rhodium germanide Rh2Ge in Pnma, temperature: 300; r²SCAN; r2SCAN BTE 4ph share of heat-carrying phonon scattering at room temperature: 5.1 %; cutoff MFP giving half of the total lattice thermal conductivity at room temperature by the BTE with the r2SCAN meta-GGA: 20.7 nm